{"formula": "MgCr2O7 (magnesium bichromate)", "sg": "Pa-3", "xc": "r²SCAN", "net magnetic moment μ [μ_B/atom]": 0.00}
{"formula": "CuGeO3 (copper metagermanate)", "sg": "P-1", "xc": "r2SCAN+U+rVV10", "net magnetic moment μ [μ_B/atom]": 0.00}
{"formula": "Sn3In", "sg": "I-42d", "xc": "HSE06+D3", "net magnetic moment μ [μ_B/atom]": 0.00}
{"formula": "Cu3As (copper(I) arsenide)", "sg": "I4/mmm", "xc": "r²SCAN", "net magnetic moment μ [μ_B/atom]": 0.00}
{"formula": "Hf2TaC2Te", "sg": "P63/mmc", "xc": "r²SCAN", "net magnetic moment μ [μ_B/atom]": 0.00}
{"formula": "In4MnON4", "sg": "Cmc2_1", "xc": "r2SCAN+rVV10", "net magnetic moment μ [μ_B/atom]": 0.00}
{"formula": "Ta3Co2Ir9Zn4", "sg": "Cmmm", "xc": "r²SCAN", "net magnetic moment μ [μ_B/atom]": 0.00}
{"formula": "NiCo3Mo3ZrSi4", "sg": "P1", "xc": "r²SCAN", "net magnetic moment μ [μ_B/atom]": 0.00}